Calculated properties

We ran MACE-MPA-0 (machine-learned potential) on SnGe in P63mc (+1.2% [0001] uniaxial strain) and found that its volume per atom is 28.8 A^3/atom.

We ran GFN1-xTB (tight binding) on Ga5P3As2 in Imm2 (on the lattice of In5P3As2) and found that its shear modulus (VRH average) is 25.88 GPa, its E_VRH is 59.24 GPa, its Poisson's ratio from the Hill-averaged bulk and shear moduli is 0.144, its longitudinal wave velocity of the polycrystalline aggregate is 4.147 km s⁻¹, its polycrystalline transverse sound velocity is 2.674 km s⁻¹ and its Debye temperature Θ_D from the average sound velocity is 290.8 K.

We ran HSE06@PBE on SnSe2O6 in Pa-3 (+1.5% uniaxial deformation along [001], cell otherwise fixed) and found that its calculated E_g (direct) is 4.656 eV.

We ran DFT (PBE) on WNbGe2Si2 in P4mm and found that its out-of-plane (c-axis) ρλ product is 55.78 10⁻¹⁶ Ω m².

We ran DFT (PBE) on MnP-type NiSi in Pnma (at 3 GPa) and found that its D(E) averaged from about 0.2 eV below to about 0.2 eV above E_F is 0.269 states/eV per atom.

When HfWGeSiO8 in P-1 is calculated with DFT (r2SCAN), the volume per atom is 10.2 A^3/atom.

When Sr4Ni2O7 in Cmce is calculated with PBE+U, the magnetization M is 0.15 μB per atom.

When BaS in P63/mmc is calculated with DFT (PBE), the calculated E_g (direct) is 2.337 eV. In experiments on BaS (phase not stated), the smallest direct gap is 3.94 eV (2 K, at X).

When TlMnF3 in Pm-3m is calculated with PBEsol+U, the CBM effective mass is 0.46 mₑ.

We ran PET-OMAD-S (machine-learned potential) on NbTiN in Pmn21 and found that its ΔE_f is -1.29 eV per atom.

We ran DFT (PBEsol) on LaIrSi3 in I4mm and found that its out-of-plane (c-axis) ρλ product is 19.09 10⁻¹⁶ Ω m².

When RbAgGeF6 in P3m1 (+1.6% [0001] uniaxial strain) is calculated with HSE06@PBE, the calculated bandgap is 5.04 eV.

We ran DFT (PBE) on sodium iron arsenide in P4/nmm and found that its volume per atom is 18.2 A^3/atom.

We ran HSE06@PBE on AlB3P4 in Imm2 and found that its calculated bandgap is 1.09 eV.

When SnC7 in P-43m is calculated with DFT (r2SCAN), the shear modulus (VRH average) is 202.5 GPa, the E_VRH is 488.5 GPa, the second-order elastic constant C11 is 526.5 GPa, the second-order elastic constant C12 is 152.4 GPa and the second-order elastic constant C44 is 213.5 GPa.

We ran PBEsol+D3(BJ) on Al2SeS in P3m1 (+4.5% biaxial strain parallel to (0001)) and found that its calculated E_g (direct) is 1.276 eV.